Experiment gives SiC (F-43m) a hole mass of 0.45 m_e (3C). Calculations on zinc-blende SiC with PBE yield a harmonic average of the effective mass of holes over crystal directions of 0.486 m_e.

With PBE, we obtain for rhombohedral ordered In₀.₅Al₀.₅N (#160) (same cell size and shape as GaAlN₂) a harmonic average of the effective mass of holes over crystal directions of 0.497 m_e.

With LDA, we obtain for orthorhombic N1 Na1 O2 (#44) (remark: doubtful) a harmonic average of the effective mass of holes over crystal directions of 8.297 m_e.

With PBEsol, we obtain for trigonal ordered Mg₀.₅Cd₀.₅Se (#156) (same cell size and shape as MgZnSe₂) a harmonic average of the effective mass of holes over crystal directions of 0.361 m_e.

With PBEsol, we obtain for rock-salt NaBr (Fm-3m) (-1% biaxial strain in the (110) plane) a harmonic average of the effective mass of holes over crystal directions of 1.027 m_e, a strain energy of 0.688 meV/atom and a mean in-plane stress (negative in compression) of -0.418 GPa.

With PBEsol, we obtain for cubic SrF₂ (#225) (+1.5% (110) biaxial strain) (remark: doubtful) a harmonic average of the effective mass of holes over crystal directions of 2.142 m_e.

Calculations on antifluorite Li2Se (Fm-3m) with vdW-DF-cx yield a harmonic average of the effective mass of holes over crystal directions of 0.592 m_e.

With r2SCAN, we obtain for rhombohedral As1 C1 Na1 O1 (#160) a harmonic average of the effective mass of holes over crystal directions of 1.502 m_e.